## Al₄CoRh₂ [#123]
DFT (PBEsol) results
density of electronic states g(E) within roughly 0.4 eV on either side of the Fermi level: 0.465 states/eV per atom

## B2 PdCu [Pm-3m], Mg substituting for Pd, 6.25% Mg
HSEsol results
density of electronic states g(E) within roughly 0.4 eV on either side of the Fermi level: 0.221 states/eV per atom

## MnGaGe [P4/nmm], Rh substituting for Mn, 1 in 8
SOGGA results
density of electronic states g(E) within roughly 0.4 eV on either side of the Fermi level: 0.574 states/eV per atom
near-E_F spin polarization: -38.91 %
M_tot per cell: 11.11 μ_B
largest local magnetic moment (spin contribution): 1.837 μ_B

## Nb₂Ta [#65], neutral H interstitial, 24-atom cell
HSE06 hybrid DFT results
density of electronic states g(E) within roughly 0.4 eV on either side of the Fermi level: 1.058 states/eV per atom